Simulation summary

Within HSE06-D3(BJ)//r2SCAN+rVV10 with a CCSD(T) cluster correction, the etch step (*O)SiF3 + HF(g) + HF(g) → *OH + HF(g) + SiF4(g) (HF breaking the last Si-O back bond, with a second HF as the proton's relay; once the site has reacted with 2 HF) on α-cristobalite SiO2(101) with 4.9 F per nm² (1.63 nm² cell) (remark: r2SCAN+rVV10 missed its lab check on barriers; a lower adsorbed state, with the proton already passed, may exist) is found to have an activation barrier (from the adsorbed state) of 1.56 eV.